Computed values

rev-vdW-DF2//r2SCAN+rVV10 gives the reaction [C6H6N]* + MoF6 → F* + [C6H6N]MoF5* at a full inhibitor layer of aniline (bound by aniline → C6H6N* + ½ H2; 2.6 per nm²) on clean Mo(110) (1.54 nm² surface unit cell) (remark: not checked against measurements; the adsorbed precursor is ionized, so this holds only at about one per cell) an Ea from the adsorbed state of 0.87 eV.
r2SCAN+rVV10 gives the reaction Si-H* + MoOCl4 → Si-(MoOCl4·H)* on NH₂/H-terminated Si(100)-(2×1) (one of each per dimer, all NH₂ on the same side of the dimer row) (1.18 nm² surface unit cell) (remark: this method missed its lab check on barriers; an electron probably moves on adsorption) an Ea from the adsorbed state of 1.04 eV.
r2SCAN+rVV10 predicts that the reaction [CH3O3S]* + MoO2Cl2 → Cl* + [CH3O3S]MoO2Cl* at a full inhibitor layer of methanesulfonic acid (bound by MeSO3H → CH3SO3* + ½ H2; 5.6 per nm²) on bare TiN(100) slab (1.78 nm² surface unit cell) (remark: not checked against measurements; from a constrained structure, not a true saddle; its electronic state is in doubt) has an Ea from the adsorbed state of 4.42 eV.
rev-vdW-DF2//r2SCAN+rVV10 predicts that the reaction Ru(tmm)(CO)3 → Ru(tmm)(CO)2* + CO (Ru(tmm)(CO)3 = tricarbonyl(trimethylenemethane)ruthenium) on α-cristobalite SiO₂(101) slab terminated by single silanols at a coverage of 4.9 nm⁻² (1.63 nm² surface unit cell) (remark: r2SCAN+rVV10 missed its lab check on barriers; a lower path may exist) has an Ea from the adsorbed state of 1.69 eV and an ETS − E(separated reactants) of 1.20 eV.
rev-vdW-DF2//r2SCAN+rVV10 predicts that the reaction Ge-H* + HfCp(NMe2)3 → Ge-Hf(C5H5)(NMe2)2* + HNMe2 (HfCp(NMe2)3 = (cyclopentadienyl)tris(dimethylamido)hafnium) on H-terminated Si₀.₅Ge₀.₅(100)-(2×1) (one H per dimer atom) (1.22 nm² surface unit cell) (remark: r2SCAN+rVV10 missed its lab check on barriers; one random arrangement of the alloy) has an Ea from the adsorbed state of 0.24 eV and an ETS − E(separated reactants) of -0.38 eV.
r2SCAN+rVV10 gives the reaction RuO3(OH)* + H2 → (RuO3(OH)·H2)* (with its H-H bond parted) on disordered RuO2 layer on Ru(0001), with 3.8 OH per nm² (a model of ruthenium's native oxide), carrying the product of O-H* + RuO4 → O-RuO3(OH)* (1.57 nm² surface unit cell) (remark: not checked against measurements; one patch of a glass that a learned potential made; the reference surface relaxed to a lower form; the surface rearranged as it relaxed) an Ea from the adsorbed state of 0.99 eV, an ETS − E(separated reactants) of 0.85 eV and an energy change of reaction from isolated reactants to adsorbed products of -2.09 eV.
rev-vdW-DF2//r2SCAN+rVV10 gives the reaction Hf(NMe2)4 → Hf(NMe2)3* + NMe2* (with further changes of bonds; Hf(NMe2)4 = tetrakis(dimethylamido)hafnium) on bare NiSi(010), in the setting Pnma, whose b is the shortest axis (1.13 nm² cell) (remark: r2SCAN+rVV10 missed its lab check on barriers; a lower path may exist; crowded by its periodic images; other bonds change too; the slab has a lower form) an Ea from the adsorbed state of 1.01 eV and an ETS − E(separated reactants) of -2.03 eV.
r2SCAN+rVV10 predicts that the reaction C4H9S* + H2O → BuSH + OH* at a full inhibitor layer of butanethiol (bound by BuSH → C4H9S* + ½ H2; 6.1 per nm²) on clean W(110) (1.48 nm² surface unit cell) (remark: this method missed its lab check on layers' densities and losses; includes a rearrangement of the surface) has an Ea from the adsorbed state of 0.50 eV.
RPBE//r2SCAN+rVV10 gives the reaction RuO4 → RuO3* + O* on clean Cu(110) (1.08 nm² surface unit cell) (remark: r2SCAN+rVV10 missed its lab check on barriers) an Ea from the adsorbed state of 0.24 eV and an ETS − E(separated reactants) of -1.38 eV.
rev-vdW-DF2//r2SCAN+rVV10 gives the reaction C2H3O2* → CH3* + CO2 at a full inhibitor layer of acetic acid (bound by AcOH → C2H3O2* + ½ H2; 5.2 per nm²) on bare c-TaN(100) (distorted) (1.54 nm² surface unit cell) (remark: r2SCAN+rVV10 missed its lab check on layers' densities and losses; a higher saddle may lie on the way; the ideal slab's distortion is peculiar to this cell) a barrier height of 2.70 eV.
rev-vdW-DF2//r2SCAN+rVV10 predicts that the reaction [C4H6O2]H* + RuO4 → [C4H6O2]ORuO2(OH)* at a full inhibitor layer of butanoic acid (bound by nPrCOOH → C4H7O2* + ½ H2; 6.3 per nm²) on bare Ru(0001) (1.57 nm² cell) (remark: not checked against measurements; an unconfirmed saddle; the adsorbed precursor is ionized, so this holds only at about one per cell) has an Ea from the adsorbed state of 1.35 eV.
rev-vdW-DF2//r2SCAN+rVV10 predicts that the reaction O-H* + Si3H8 → O-SiH2(SiH3)* + SiH4 on amorphous HfO₂ with 6.7 OH/nm² (1.19 nm² surface unit cell) (remark: r2SCAN+rVV10 missed its lab check on barriers; one patch of a glass that a learned potential made) has an Ea from the adsorbed state of 1.14 eV and an ETS − E(separated reactants) of 0.49 eV.
HSE06-D3(BJ)//r2SCAN+rVV10 predicts that the reaction Ge-H* + SiCl4 → Ge-SiCl3* + HCl on Ge(100)-(2×1), with one H on each dimer atom (1.28 nm² cell) (remark: r2SCAN+rVV10 missed its lab check on barriers) has an Ea from the adsorbed state of 1.80 eV and an ETS − E(separated reactants) of 1.30 eV.
rev-vdW-DF2//r2SCAN+rVV10 gives the reaction O-H* + Ru(tmm)(CO)3 → O-Ru(CO)3(tmm·H)* (Ru(tmm)(CO)3 = tricarbonyl(trimethylenemethane)ruthenium) on GaN(0001) with 3/4 ML OH and 1/4 ML H₂O on the top-layer Ga atoms (1.05 nm² surface unit cell) (remark: r2SCAN+rVV10 missed its lab check on barriers; other bonds change too; the polar slab has an unscreened field; the slab has a lower form) an Ea from the adsorbed state of 1.35 eV and an ETS − E(separated reactants) of 0.94 eV.
HSE06-D3(BJ)//r2SCAN+rVV10 predicts that the reaction N-H* + CCTBA → N-Co2(CO)6(C6H10·H)* (with further changes of bonds; CCTBA = dicobalt hexacarbonyl tert-butylacetylene) on amorphous Si3N4 with 4.3 NH2 and 4.3 NH per nm² (1.16 nm² cell) (remark: r2SCAN+rVV10 missed its lab check on barriers; a higher saddle may lie on the way; a lower path may exist; a lower, reacted state exists; its edge-sharing tetrahedra may be unusually reactive; one patch of a glass that a learned potential made; the slab has a lower form) has an Ea from the adsorbed state of 2.23 eV.
r2SCAN+rVV10 predicts that the reaction Ru(EtCp)2 → C14H17Ru* + H* (by C-H scission; Ru(EtCp)2 = bis(ethylcyclopentadienyl)ruthenium) at a full inhibitor layer of acetic acid (bound by AcOH → C2H3O2* + ½ H2; 6.8 per nm²), less one molecule per cell, on clean Co(0001) (1.47 nm² surface unit cell) (remark: not checked against measurements) has an Ea from the adsorbed state of 1.42 eV.